DFT results

## orthorhombic Na2NiO2 (Immm, no. 71), temperature: 300
Boltzmann equation in r²SCAN+U results
directionally averaged κL at 300 K (BTE, r2SCAN+U): 22.81 W/mK
lowest directional κL at 300 K (r²SCAN+U): 9.55 W/mK
κL,max/κL,min (r2SCAN+U, 300 K): 5
mode-averaged phonon linewidth normalized by frequency at 300 K in r2SCAN with a Hubbard U correction: 1.5 %
proportion of κ_lat due to intermode phonon tunnelling at 300 K (Boltzmann transport, r²SCAN+U): 1.09 %

## hexagonal tungstic oxide (WO3) (P63/m, no. 176), temperature: 300
Boltzmann equation in r²SCAN+U results
directionally averaged κL at 300 K (BTE, r2SCAN+U): 6.13 W/mK
mode-averaged phonon linewidth normalized by frequency at 300 K in r2SCAN with a Hubbard U correction: 1.7 %
proportion of κ_lat due to intermode phonon tunnelling at 300 K (Boltzmann transport, r²SCAN+U): 2.93 %

## orthorhombic Mg2VO3 (Immm, no. 71), temperature: 300, grain: 20
Boltzmann equation in r²SCAN+U results
remark: without scattering by spins
directionally averaged κL at 300 K (BTE, r2SCAN+U): 34.82 W/mK
lowest directional κL at 300 K (r2SCAN+U, phonon BTE): 30.96 W/mK
κ_lat anisotropy ratio (max/min) at 300 K from BTE calculations using r2SCAN with a Hubbard U correction: 1.26
orientationally averaged lattice contribution to the thermal conductivity for a crystallite size of 20 nm at 300 K (DFT+U, r2SCAN functional): 11.2 W/mK

## tetragonal MgTiTeO6 (P42nm, no. 102), temperature: 300
Boltzmann equation in r²SCAN+U results
directionally averaged κL at 300 K (BTE, r2SCAN+U): 14.38 W/mK
lowest directional κL at 300 K (r2SCAN+U, phonon BTE): 14.19 W/mK
κ_lat anisotropy ratio (max/min) at 300 K from BTE calculations using r2SCAN with a Hubbard U correction: 1.02
mean relative phonon linewidth at 300 K (BTE, r2SCAN+U): 1.28 %
proportion of κ_lat due to intermode phonon tunnelling at 300 K (Boltzmann transport, r²SCAN+U): 3.21 %

## monoclinic PbCu2O2 (C2/c, no. 15), temperature: 300
Boltzmann equation in r²SCAN+U results
directionally averaged κL at 300 K (BTE, r2SCAN+U): 2.85 W/mK
lowest directional κL at 300 K (r2SCAN+U, phonon BTE): 2.54 W/mK
κ_lat anisotropy ratio (max/min) at 300 K from BTE calculations using r2SCAN with a Hubbard U correction: 1.33
mode-averaged phonon linewidth normalized by frequency at 300 K in r2SCAN with a Hubbard U correction: 2.2 %
relative coherence contribution to the lattice thermal conductivity at 300 K (r2SCAN+U): 6 %

## rhombohedral NiCoO2 (R-3m, no. 166), temperature: 300, grain: 20
Boltzmann equation in r²SCAN+U results
remark: without scattering by spins
directionally averaged κL at 300 K (BTE, r2SCAN+U): 24.27 W/mK
lowest directional κL at 300 K (r2SCAN+U, phonon BTE): 23.00 W/mK
κ_lat anisotropy ratio (max/min) at 300 K from BTE calculations using r2SCAN with a Hubbard U correction: 1.16
orientationally averaged lattice contribution to the thermal conductivity for a crystallite size of 20 nm at 300 K (DFT+U, r2SCAN functional): 9.2 W/mK

## tetragonal TaV3O4(PO4)4 (P4, no. 75), temperature: 300
Boltzmann equation in r²SCAN+U results
directionally averaged κL at 300 K (BTE, r2SCAN+U): 6.19 W/mK
lowest directional κL at 300 K (r²SCAN+U): 3.31 W/mK
κL,max/κL,min (r2SCAN+U, 300 K): 2.3
mode-averaged phonon linewidth normalized by frequency at 300 K in r2SCAN with a Hubbard U correction: 1.3 %
proportion of κ_lat due to intermode phonon tunnelling at 300 K (Boltzmann transport, r²SCAN+U): 7.22 %

## CaMo2O4 (Pnma), temperature: 300
Boltzmann equation in r²SCAN+U results
remark: without scattering by spins
directionally averaged κL at 300 K (BTE, r2SCAN+U): 9.74 W/mK
lowest directional κL at 300 K (r²SCAN+U): 5.65 W/mK
κL,max/κL,min (r2SCAN+U, 300 K): 2.7

## delafossite CuRhO2 (R-3m), temperature: 300
Boltzmann equation in r²SCAN+U results
directionally averaged κL at 300 K (BTE, r2SCAN+U): 71.50 W/mK
lowest directional κL at 300 K (r2SCAN+U, phonon BTE): 67.25 W/mK
κ_lat anisotropy ratio (max/min) at 300 K from BTE calculations using r2SCAN with a Hubbard U correction: 1.09
mean relative phonon linewidth at 300 K (BTE, r2SCAN+U): 0.77 %
proportion of κ_lat due to intermode phonon tunnelling at 300 K (Boltzmann transport, r²SCAN+U): 0.10 %

## FeO (I-4m2), temperature: 300
Boltzmann equation in r²SCAN+U results
remark: without scattering by spins
directionally averaged κL at 300 K (BTE, r2SCAN+U): 8.03 W/mK
lowest directional κL at 300 K (r2SCAN+U, phonon BTE): 7.66 W/mK
κ_lat anisotropy ratio (max/min) at 300 K from BTE calculations using r2SCAN with a Hubbard U correction: 1.07
measured: FeO (wustite, Fm-3m): thermal conductivity = 10 W/(m K) (296 K)

## cubic V2SiO4 (Fd-3m, no. 227), temperature: 300, grain: 20
Boltzmann equation in r²SCAN+U results
remark: without scattering by spins
directionally averaged κL at 300 K (BTE, r2SCAN+U): 35.50 W/mK
lowest directional κL at 300 K (r2SCAN+U, phonon BTE): 35.50 W/mK
κ_lat anisotropy ratio (max/min) at 300 K from BTE calculations using r2SCAN with a Hubbard U correction: 1.00
orientationally averaged lattice contribution to the thermal conductivity for a crystallite size of 20 nm at 300 K (DFT+U, r2SCAN functional): 8.8 W/mK

## Mg3MnO4 (Pm-3m), temperature: 300, grain: 20
Boltzmann equation in r²SCAN+U results
remark: without scattering by spins
directionally averaged κL at 300 K (BTE, r2SCAN+U): 23.94 W/mK
lowest directional κL at 300 K (r2SCAN+U, phonon BTE): 23.94 W/mK
κ_lat anisotropy ratio (max/min) at 300 K from BTE calculations using r2SCAN with a Hubbard U correction: 1.00
orientationally averaged lattice contribution to the thermal conductivity for a crystallite size of 20 nm at 300 K (DFT+U, r2SCAN functional): 7.5 W/mK

## tetragonal Pt2TiO6 (P42/mnm, no. 136), temperature: 300
Boltzmann equation in r²SCAN+U results
directionally averaged κL at 300 K (BTE, r2SCAN+U): 29.86 W/mK
lowest directional κL at 300 K (r2SCAN+U, phonon BTE): 26.69 W/mK
κ_lat anisotropy ratio (max/min) at 300 K from BTE calculations using r2SCAN with a Hubbard U correction: 1.36
mean relative phonon linewidth at 300 K (BTE, r2SCAN+U): 0.78 %
proportion of κ_lat due to intermode phonon tunnelling at 300 K (Boltzmann transport, r²SCAN+U): 1.17 %

## rhombohedral AlMo(BO3)2 (R-3, no. 148), temperature: 300
Boltzmann equation in r²SCAN+U results
remark: without scattering by spins
directionally averaged κL at 300 K (BTE, r2SCAN+U): 32.62 W/mK
lowest directional κL at 300 K (r²SCAN+U): 27.1 W/mK
κ_lat anisotropy ratio (max/min) at 300 K from BTE calculations using r2SCAN with a Hubbard U correction: 1.31

## tetragonal NiPtO4 (P4122, no. 91), temperature: 300, grain: 50
Boltzmann equation in r²SCAN+U results
directionally averaged κL at 300 K (BTE, r2SCAN+U): 51.49 W/mK
lowest directional κL at 300 K (r2SCAN+U, phonon BTE): 50.77 W/mK
κ_lat anisotropy ratio (max/min) at 300 K from BTE calculations using r2SCAN with a Hubbard U correction: 1.04
mean relative phonon linewidth at 300 K (BTE, r2SCAN+U): 0.20 %
proportion of κ_lat due to intermode phonon tunnelling at 300 K (Boltzmann transport, r²SCAN+U): 1.00 %
orientationally averaged lattice contribution to the thermal conductivity for a crystallite size of 50 nm at 300 K (DFT+U, r2SCAN functional): 11.6 W/mK

## monoclinic Ni2VO4F (P21/c, no. 14), temperature: 300
Boltzmann equation in r²SCAN+U results
remark: without scattering by spins
directionally averaged κL at 300 K (BTE, r2SCAN+U): 6.41 W/mK
lowest directional κL at 300 K (r2SCAN+U, phonon BTE): 5.17 W/mK
κ_lat anisotropy ratio (max/min) at 300 K from BTE calculations using r2SCAN with a Hubbard U correction: 1.53

## orthorhombic MnTiO4 (Cmmm, no. 65), temperature: 300
Boltzmann equation in r²SCAN+U results
remark: without scattering by spins
directionally averaged κL at 300 K (BTE, r2SCAN+U): 24.24 W/mK
lowest directional κL at 300 K (r2SCAN+U, phonon BTE): 18.07 W/mK
κ_lat anisotropy ratio (max/min) at 300 K from BTE calculations using r2SCAN with a Hubbard U correction: 1.88

## BeWO4 (I41/amd), temperature: 300, grain: 20
Boltzmann equation in r²SCAN+U results
directionally averaged κL at 300 K (BTE, r2SCAN+U): 22.88 W/mK
lowest directional κL at 300 K (r2SCAN+U, phonon BTE): 20.16 W/mK
κ_lat anisotropy ratio (max/min) at 300 K from BTE calculations using r2SCAN with a Hubbard U correction: 1.20
mean relative phonon linewidth at 300 K (BTE, r2SCAN+U): 1.23 %
proportion of κ_lat due to intermode phonon tunnelling at 300 K (Boltzmann transport, r²SCAN+U): 2.42 %
orientationally averaged lattice contribution to the thermal conductivity for a crystallite size of 20 nm at 300 K (DFT+U, r2SCAN functional): 6.8 W/mK

## cubic Mg3NiO4 (Pm-3m, no. 221), temperature: 300, grain: 20
Boltzmann equation in r²SCAN+U results
remark: without scattering by spins
directionally averaged κL at 300 K (BTE, r2SCAN+U): 39.01 W/mK
lowest directional κL at 300 K (r2SCAN+U, phonon BTE): 39.01 W/mK
κ_lat anisotropy ratio (max/min) at 300 K from BTE calculations using r2SCAN with a Hubbard U correction: 1.00
orientationally averaged lattice contribution to the thermal conductivity for a crystallite size of 20 nm at 300 K (DFT+U, r2SCAN functional): 10.0 W/mK

## KPb2Mg2V3O12 (I41/acd), temperature: 300
Boltzmann equation in r²SCAN+U results
directionally averaged κL at 300 K (BTE, r2SCAN+U): 1.05 W/mK
lowest directional κL at 300 K (r2SCAN+U, phonon BTE): 1.00 W/mK
κ_lat anisotropy ratio (max/min) at 300 K from BTE calculations using r2SCAN with a Hubbard U correction: 1.08
mode-averaged phonon linewidth normalized by frequency at 300 K in r2SCAN with a Hubbard U correction: 4.5 %
relative coherence contribution to the lattice thermal conductivity at 300 K (r2SCAN+U): 63 %

## tetragonal Mg4VO5 (I4/m, no. 87), temperature: 300, grain: 20
Boltzmann equation in r²SCAN+U results
remark: without scattering by spins
directionally averaged κL at 300 K (BTE, r2SCAN+U): 33.31 W/mK
lowest directional κL at 300 K (r2SCAN+U, phonon BTE): 32.95 W/mK
κ_lat anisotropy ratio (max/min) at 300 K from BTE calculations using r2SCAN with a Hubbard U correction: 1.03
orientationally averaged lattice contribution to the thermal conductivity for a crystallite size of 20 nm at 300 K (DFT+U, r2SCAN functional): 10.5 W/mK

## NaCuO2 (C2/m), temperature: 300
Boltzmann equation in r²SCAN+U results
directionally averaged κL at 300 K (BTE, r2SCAN+U): 19.05 W/mK
lowest directional κL at 300 K (r²SCAN+U): 5.66 W/mK
κL,max/κL,min (r2SCAN+U, 300 K): 7.3
mode-averaged phonon linewidth normalized by frequency at 300 K in r2SCAN with a Hubbard U correction: 1.8 %
proportion of κ_lat due to intermode phonon tunnelling at 300 K (Boltzmann transport, r²SCAN+U): 1.17 %

## orthorhombic PtTiO4 (Cmmm, no. 65), temperature: 300
Boltzmann equation in r²SCAN+U results
directionally averaged κL at 300 K (BTE, r2SCAN+U): 27.12 W/mK
lowest directional κL at 300 K (r2SCAN+U, phonon BTE): 17.67 W/mK
κ_lat anisotropy ratio (max/min) at 300 K from BTE calculations using r2SCAN with a Hubbard U correction: 2.55
mean relative phonon linewidth at 300 K (BTE, r2SCAN+U): 1.98 %
proportion of κ_lat due to intermode phonon tunnelling at 300 K (Boltzmann transport, r²SCAN+U): 1.41 %

## monoclinic LiCuO2 (C2/m, no. 12), temperature: 300
Boltzmann equation in r²SCAN+U results
directionally averaged κL at 300 K (BTE, r2SCAN+U): 16.01 W/mK
lowest directional κL at 300 K (r²SCAN+U): 5.86 W/mK
κL,max/κL,min (r2SCAN+U, 300 K): 5.9
mode-averaged phonon linewidth normalized by frequency at 300 K in r2SCAN with a Hubbard U correction: 3.5 %
proportion of κ_lat due to intermode phonon tunnelling at 300 K (Boltzmann transport, r²SCAN+U): 1.95 %